Computed values

r2SCAN gives tetragonal NbMo$_{7}$ (space group I4/mmm, no. 139) an ab-plane electron-phonon resistivity at room temperature of 5.379 μΩ cm, a phonon-limited electrical resistivity ρ$_{c}$ at room temperature of 5.537 μΩ cm, an electron-phonon interaction constant lambda of 0.336 and an average distance an electron travels between collisions at room temperature of 14.86 nm.